Simulation summary

Crystal  Symmetry  Functional  Lowest optical phonon at the zone centre (negative if imaginary) [cm⁻¹]
C3NbVW  Cm, #8  PET-OMAD-S (machine-learned potential)  188.7